- CaAgSb [P6$_3$mc, no. 186]: DFT-PBEsol (remark: doubtful: the gap is so narrow that the bands may be crossed or inverted) calculated VBM–CBM gap 0.06 eV
- ordered AlAs$_{0.8}$Sb$_{0.2}$ [R3m, no. 160]: DFT-HSE06 calculated VBM–CBM gap 1.22 eV
- CaAl2Te4 [I422]: DFT-PBEsol calculated VBM–CBM gap 1.22 eV
- CaHf$_2$Ir$_2$ [Fmmm, no. 69]: DFT-HSE06 calculated VBM–CBM gap 0.00 eV
- InGaSSe$_2$ [Cc, no. 9]: MN12-SX calculated VBM–CBM gap 1.92 eV
- lautite (CuAsS) [Pnma, no. 62]: DFT-HSE06 (remark: doubtful) calculated VBM–CBM gap 0.57 eV
- V$_5$Mo$_2$ [I4/mmm, no. 139]: DFT-r2SCAN calculated VBM–CBM gap 0.00 eV
- Fe$_2$RuZn$_3$ [P4/mmm, no. 123], on the lattice of Fe2RuAl3: HSEsol (remark: doubtful: it relaxed to a cell whose proportions differ from the given one's by over 8%) calculated VBM–CBM gap 0.00 eV
- Mg$_6$SeTe$_5$ [R3, no. 146], +3% biaxial strain in the (10-10) plane, other dimensions held: DFT-HSE06 calculated VBM–CBM gap 2.82 eV
- AcAgOSe [P4/nmm], +1% biaxial strain in the (110) plane: DFT (LDA) calculated VBM–CBM gap 0.95 eV
- LaScSe$_2$ [R3m, no. 160]: DFT-HSE06 calculated VBM–CBM gap 0.00 eV
- ordered In$_{0.25}$Ga$_{0.25}$Al$_{0.5}$Sb$_{0.5}$As$_{0.5}$ [Cm, no. 8], +3.6% uniaxial strain along [010]: DFT-HSE06 calculated VBM–CBM gap 0.95 eV